{"compound": "zinc oxide", "system": "Sb_Zn", "method": "DD-RSH-CAM", "remark": "a charge may not be stable; the host's gap may be too wide", "transition level above valence band (+3/+2) [eV]": 2.33, "transition level below conduction band (+3/+2) [eV]": 1.61, "transition level above valence band (+2/+1) [eV]": 2.55, "transition level below conduction band (+2/+1) [eV]": 1.39}
{"compound": "MgAu2Ga", "space_group": "P63/mmc", "method": "r²SCAN + SOC", "remark": "not checked against measurements", "Fermi surface area summed over both spins [Å⁻²]": 20.7, "mean Fermi velocity [×10⁵ m/s]": 11.6, "density of states at the Fermi level [states/(eV atom)]": 0.209}